C2HgN2 in I-42d, #122, 2 GPa by rev-vdW-DF2 (remark: doubtful) => electron effective mass m* 1.51 m0
Ge9Si2C in P3m1, #156 by r2SCAN meta-GGA => E_form 0.2 eV/atom
MnFe2Ni5 in Cmmm, #65 by GGA-PBEsol => N(E) within ~0.2 eV of EF 0.896 states/eV per atom, spin polarization near the Fermi level -16.22 %, largest single-site spin moment (m_max) 2.755 μ_B, E_MAE (easy axis > 0) 0.009 meV/atom, volumetric magnetocrystalline anisotropy Kmc (positive for easy axis, negative for easy plane) 0.132 MJ/m³, orbital moment m_orb of the most strongly magnetic element 0.009 μ_B
Sn2Ta2O7 in C2/m, +3% biaxial strain in the (001) plane by GGA-PBEsol => calculated electronic band gap 1.7 eV